{"compound": "bare Ir(111) slab", "system": "surface Ir atom (bonded to 9 Ir, and to Cl of the adsorbate; level with the adsorbate-free surface's top heavy atom; one of 3 alike) beside the adsorbed product of the step MoO2Cl2 → MoO2Cl* + Cl*, coverage 0.98 per nm²", "method": "r2SCAN ΔSCF on r2SCAN+rVV10 geometries", "remark": "its lab check passed, but had no case like this; the product may have lower forms", "BE(Ir 4f7/2) relative to the Fermi edge with single-line experimental calibration [eV]": 60.45, "Ir 4f7/2 binding energy shift relative to the substrate peak [eV]": -0.36, "initial-state Ir 4f7/2 chemical shift referenced to the substrate signal [eV]": -0.36, "final-state contribution to the Ir 4f7/2 core-level shift relative to the substrate peak [eV]": 0.00}